Computed values

* (-111)-oriented monoclinic HfO2 after surface hydroxylation (2.3 × 10¹⁴ terminal and 2.3 × 10¹⁴ bridging OH groups/cm²), N atom (bonded to N) of intact adsorbed N2O, coverage 0.76 per nm²: r²SCAN+rVV10 N–N bond length 1.12 Å, z coordinate relative to the highest non-hydrogen atom of the slab without adsorbate 1.5 Å